Simulation summary

aqueous-phase reaction of Si(OH)F2-OH with H3PO4 and H3O⁺ that breaks the Si–O bond, associative mechanism, 3 additional explicit waters, preformed etchant complex at 1 mol/L; ωB97M-V/SMD//B3LYP-D4 (remark: this method missed its lab check); Gibbs energy change ΔG for forming the prereaction complex from the separated reactants at 25 °C 29.1 kJ/mol; G_rel of the 1st TS (forming Si–O bond, 25 °C, zero at separated reactants) 42.9 kJ/mol; relative Gibbs energy of intermediate 1 (adduct, 25 °C, separated reactants = 0) 23.5 kJ/mol; Gibbs free energy change from the isolated reactants to the second transition state (hydrogen transfer) at 25 °C 45.4 kJ/mol; ΔG of the second intermediate vs. separated reactants (adduct, 25 °C) 37.1 kJ/mol; free energy of the third transition state (Si-O bond breaking) with respect to the isolated reactants at 25 °C 43.5 kJ/mol
aqueous cleavage of the Ga-O bond of Ga(OH)2(H2O)-OZn(OH)(H2O)2 (a cluster model of an oxide of In, Ga, Zn or Sn, such as IGZO or ITO) by HF with H3O⁺, 3 extra explicit H2O, [preassociated etchant] = 1 M, via initial coordination of the entering group to the metal; LC-ωPBE-D3(BJ)/SMD//B3LYP-D4 (remark: this method missed its lab check; includes the metal's uptake of water; the metal may hold too few waters; forms with a further bridge, which can be much lower, were left out); Gibbs energy change ΔG for forming the prereaction complex from the separated reactants at 25 °C -74.0 kJ/mol; G_rel of the 1st TS (forming Ga–F bond, 25 °C, zero at separated reactants) -42.0 kJ/mol; ΔG_TS2 (Ga-O breaking + 2 H transfers, T = 25 °C, relative to the free reactants) -38.3 kJ/mol
the aqueous cleavage of the Sc-O bond of Sc(OH)2(H2O)-OSi(OH)3 (a cluster model of a silicate of Sc) by water, 3 further explicit waters, in pure water, hydrolysis; ωB97M-V/C-PCM//B3LYP-D4 (remark: this method missed its lab check; includes the metal's uptake of water; the metal may hold too few waters; forms with a further bridge, which can be much lower, were left out); Gibbs energy change ΔG for forming the prereaction complex from the separated reactants at 25 °C -60.0 kJ/mol; G(TS) − ΣG(isolated reactants) for Sc–O bond cleavage at 25 °C -5.0 kJ/mol; G(product complex) − G(separated reactants) at 25 °C -40.2 kJ/mol
cleavage of SiH2(NH2)-H at its Si-H bond by the HF2⁻ anion in water, a cluster model of hydrogen-rich nitride or polysilazane, associative pathway, 3 additional explicit waters, etchant concentration 1 mol/L; PBE0-D3(BJ)/SMD//B3LYP-D4 (remark: this method missed its lab check); Gibbs energy change ΔG for forming the prereaction complex from the separated reactants at 25 °C 27.6 kJ/mol; G_rel of the 1st TS (forming Si–F bond, 25 °C, zero at separated reactants) 41.2 kJ/mol; relative Gibbs energy of intermediate 1 (adduct, 25 °C, separated reactants = 0) -27.4 kJ/mol; ΔG(separated reactants → transition state 2) for forming the Si–F bond at 25 °C 12.2 kJ/mol; ΔG of the second intermediate vs. separated reactants (adduct, 25 °C) -6.4 kJ/mol; free energy of the third transition state (Si-H bond breaking) with respect to the isolated reactants at 25 °C 36.5 kJ/mol